Calculated properties

We ran r2SCAN on O(i)–H(i) in beta-silicon nitride (space group P6_3/m, no. 176) (total magnetic moment 0 μB for q = +1 and 1 μB for q = 0) (remark: one charge is never the lowest (negative U)) and found that its mass-weighted displacement ΔQ between the charge states (+1/0) is 2.98 amu^½ Å and its largest displacement of an atom between the charge states (+1/0) is 0.48 Å.

We ran LAK on r2SCAN geometries on an In atom (neighbours O at 2.08, 2.14, 2.17, 2.21, 2.27 and 2.31 Å; nearest metal In at 3.21 Å; 4.69 Å from the defect) at an O vacancy (charge +1; the missing O was bonded to 4 In; nearest metals In at 2.2 Å, In at 2.2 Å, In at 2.3 Å, In at 2.3 Å and In at 3.4 Å) in a-InGaZnO (In:Ga:Zn = 10:1:1) (remark: not checked against measurements; a learned potential made the glass; it may ionize in a larger cell; the isotropic part lacks core polarization; this form is never the stable one in HSE06) and found that its isotropic ¹¹⁵In hyperfine coupling is 145 MHz, its principal ¹¹⁵In hyperfine value (smallest in size) is 141 MHz, its principal ¹¹⁵In hyperfine value (middle in size) is 142 MHz and its principal ¹¹⁵In hyperfine value (largest in size) is 151 MHz.

We ran B2GP-PLYP-D3(BJ)//ωB97X-D3(BJ) on the gas-phase dissociative electron attachment e⁻ + ZnMe(iPr) → ZnMe⁻ + iPr (remark: not checked against measurements) and found that its thermochemical threshold energy at 0 K is 1.84 eV.

When interstitial H in amorphous In-Ga-Zn oxide (In:Ga:Zn = 2:2:1) (168-atom sample no. 5) is calculated with HSE06 + transition-state theory with r2SCAN prefactors (remark: a learned potential made the glass; the activation energy is too high, to judge by measurements), the log10 of the defect's diffusivity in cm²/s (charge +1, at 100 °C) is -18.0, the log10 of the defect's diffusivity in cm²/s (charge +1, at 200 °C) is -14.4, the log10 of the defect's diffusivity in cm²/s (charge +1, at 300 °C) is -12.0 and the log10 of the defect's diffusivity in cm²/s (charge +1, at 400 °C) is -10.3.

We ran HSE06 ΔSCF on r2SCAN+rVV10 geometries on a Si atom (in SiH2; bonded to 2 H, and to O and Al of the surface) of reacted SiH2 (turned into H3OSi (with OH from the slab, on Al)) on am-Al2O3 with a surface OH concentration of 7.2 per nm² (0.90 nm⁻² coverage) (remark: not checked against measurements; one small patch, and a learned potential made the glass; the surface is metastable, as it has a lower form; other products may be lower) and found that its core-level Si 2p3/2 binding-energy shift (relative to Si bonded to 2 H in gaseous SiH2) is -2.80 eV.

We ran r2SCAN-D4//ωB97X-D3(BJ) on the capture of a free electron by vapor-phase YCl3(CO) with dissociation to YCl3⁻ + CO (remark: not checked against measurements) and found that its thermochemical threshold energy at 0 K is -0.95 eV.

When the gas-phase reaction e + MoOFCl → MoOF + Cl⁺ + 2e is calculated with B2GP-PLYP-D3(BJ)//ωB97X-D3(BJ) (remark: not checked against measurements), the thermochemical threshold energy at 0 K is 17.25 eV.

When the reaction Co(acac)* + H* → Co* + Hacac* on Si-terminated CoSi2(111) (Hacac: acetylacetone (enol), acac: acetylacetonate) is calculated with rev-vdW-DF2, the Co-O distance in the transition state (breaking bond) is 2.38 Å, the O-H distance in the transition state (forming bond) is 1.26 Å, the magnitude of the transition state's imaginary frequency (rigid slab) is 1168 cm-1, the net Bader charge on the adsorbate in the transition state is -0.63 e and the zero-point correction to the forward barrier is -0.08 eV.

When W(Ir) in cubic IrAl (space group Pm-3m, no. 221) is calculated with r2SCAN + defect scattering theory (remark: not checked against measurements; may not be converged with the cell's size; spin-orbit coupling would change it), the residual resistivity in the dilute limit is 12.7 μΩ cm per at.%.

We ran HSE06 on chlorine substituting for oxygen in amorphous InGaZnO4 (E_F = E_C, μ = ½E(Cl2) and ½E(O2), site with original d(O–Ga) = 1.82 Å, d(O–Zn) = 2.01 Å, d(O–In) = 2.11 Å) (remark: a learned potential made the glass; not checked against measurements; one site in one model) and found that its formation energy (charge +1) is 1.90 eV.

We ran rev-vdW-DF2 on the sublimation Al2(C7H16NO2)2(Me)4(s) → Al2(C7H16NO2)2(Me)4(g) (C7H16NO2 has SMILES COCCNCC(C)(C)[O-]) (molecular crystal, space group P-1, 2 formula units per primitive cell) (remark: this method missed its lab check on differences between like compounds; this functional's sublimation energies depend on the pseudopotentials) and found that its static sublimation energy (no vibrations) is 153.0 kJ/mol, its sublimation enthalpy at 298 K (estimated as the static energy minus 2RT) is 148.1 kJ/mol, its energy to separate the crystal into unrelaxed molecules is 159.4 kJ/mol and its energy change of a free molecule on relaxing from its shape in the crystal is -6.3 kJ/mol.

We ran PBEsol on the band of the Hf-N stretch of N bonded to two C and Hf (mixed with the rock of CH3 bonded to C; 2 modes per cell) at the reacting site after the step O-H* + O-Hf(NEtMe)3* → (O)2Hf(NEtMe)2* + HNEtMe (earlier: Hf(NEtMe)4 binds at O-H and loses NEtMe as HNEtMe) on amorphous SiO2 with 4.1 OH per nm² (1.5 nm² cell) (remark: not checked against measurements; one small patch, and a learned potential made the glass; the product may have lower forms) and found that its infrared intensity (per cell, field normal to the surface) is 14 km/mol.

We ran ωB97M-V with measured sublimation enthalpies on the reaction Rh(acac)(CO)2(g) → Rh(s) + CH2CO(g) + C2H2(g) + 3 CO(g) + 3/2 H2(g) (acac: acetylacetonate) (remark: this method missed its lab check) and found that its reaction enthalpy at 298 K is 4.85 eV.

We ran r2SCAN on an interfacial Si dangling bond with two Si and one O neighbours at SiO2 on Si0.75Ge0.25(001) coherently strained to Si (at a depth of 0.8 Å in the Si0.75Ge0.25 from interface 2) (remark: one site in one model; the same calculation in HSE06 failed its lab check on Si and SiC) and found that its effective correlation energy U (charge 0) is 0.83 eV.

When O-doped wurtzite AlN with O on 6.25% of anion sites and charge-compensating vacancies on 2.08% of cation sites (fully relaxed Al47N45O3 supercell, single-domain) is calculated with HSE06 (remark: not checked against measurements), the piezoelectric constant e33 is 1.49 C/m², the piezoelectric constant e31 is -0.65 C/m², the piezoelectric constant e15 is -0.33 C/m² and the piezoelectric constant e31,f of a clamped film is -1.10 C/m².

We ran r2SCAN on O(i) in diamond (carbon) and found that its Bader charge of the O atom (defect charge 0) is -1.38 e.